First-principles data

HSE gives the V_Sc⁰ defect in Sc₆Sn₂O (scandium tin oxide) (Fm3̄m, cubic) (36-atom supercell, referenced to the pure elements) (remark: doubtful: it includes the strain energy of another functional's geometry) a formation energy of 0.50 eV.
HSE predicts that the In_Sc defect in BaScO₃ (barium scandium oxide) (Pm3̄m, cubic) (sublattice concentration 1/8) has a substitutional energy of 5.50 eV.
GGA-PBEsol gives a neutral Al vacancy in BaZnAlSi2 (I-4m2) (25-atom cell, from the pure elements) a formation energy of 0.20 eV.
GGA-PBEsol gives the (112̄0) surface plane of MnFe₃Co₃ intermetallic (R3m, rhombohedral) (t_film = 3.7 Å) (remark: doubtful) an average DOS within approximately ±0.2 eV of the Fermi level of 1.180 states/eV per atom, a spin polarisation in the vicinity of the Fermi level of -55.06 % and a max. atomic spin moment m_s of 3.465 μ_B.
MACE-MPA-0 (machine-learned potential) predicts that BaLaZn₂Si₂ (barium lanthanum zinc silicide) (P3̄m1, trigonal) has a K_0 of 49 GPa.
r²SCAN gives the (110) surface of Ti3NSe (Cmcm) (6.1 Å film) a specific surface energy of 1.66 J/m^2.
optB88-vdW gives the (110) surface plane of ordered Ga₀.₅In₀.₅As (Pmc2₁, orthorhombic) (t_film = 3.6 Å) a CBM depth below vacuum of 3.67 eV.
HSE12s gives TiTa5Pt2 (P-4m2) an average DOS within approximately ±0.4 eV of the Fermi level of 0.630 states/eV per atom.
PET-OMat-S (machine-learned potential) gives the Zr_Te defect in β-TeO₃ (sublattice concentration 1/8) a substitutional energy of -4.65 eV.
r2SCAN-L predicts that the Oᵢ⁰ defect in PtPd₄Ni₄ intermetallic (I4/mmm, tetragonal) (27 atoms per supercell) has an average DOS within approximately ±0.4 eV of the Fermi level of 1.196 states/eV per atom, a spin polarisation in the vicinity of the Fermi level of -58.57 %, a total spin moment per cell of 14.87 μ_B and a max. atomic spin moment m_s of 0.883 μ_B.
GGA-PBEsol gives Mn substituting for Ti in B2 TiRu (Pm-3m) (25% Mn) an average DOS within approximately ±0.4 eV of the Fermi level of 0.457 states/eV per atom, a spin polarisation in the vicinity of the Fermi level of 39.60 %, a total spin moment per cell of 3.251 μ_B and a max. atomic spin moment m_s of 3.067 μ_B.
SevenNet-0 (machine-learned potential) gives CsRb₂ScF₆ (cesium rubidium scandium fluoride) (Fm3̄m, cubic) an E_form of -3.23 eV atom⁻¹.